tetragonal InSn2Te4 (1 1 0) [I-42d], slab thickness = 7.4 Å
functional: PET-OMat-S (machine-learned potential)
surface energy: 0.19 J/m2

ScAgGa [P63/mmc], (11-20) surface, 4.4 Å film
functional: r2SCAN+rVV10
surface energy: 1.47 J/m2

orthorhombic MgZn2S2Se (1 0 0) [Imm2], slab thickness = 7.8 Å
functional: DFT (PBEsol)
surface energy: 0.47 J/m2

ScCrAs2 [R-3m], (11-20) surface, 5.6 Å film
functional: DFT-LDA
remark: doubtful: it includes the strain energy of another functional's geometry
surface energy: 1.69 J/m2

rhombohedral RhNiSi4 (11-20) [R-3m], slab thickness = 5.8 Å
functional: DFT (PBEsol)
surface energy: 1.55 J/m2

orthorhombic La2CoPtGe4 (0 1 0) [Amm2], slab thickness = 8.6 Å
functional: DFT (r2SCAN)
surface energy: 1.27 J/m2

tetragonal IrNi3 (1 1 0) [P4/mmm], slab thickness = 7.3 Å
functional: DFT (PBEsol)
surface energy: 2.75 J/m2

tetragonal Rh8In (1 0 0) [I4/mmm], slab thickness = 8.1 Å
functional: DFT (r2SCAN)
surface energy: 2.38 J/m2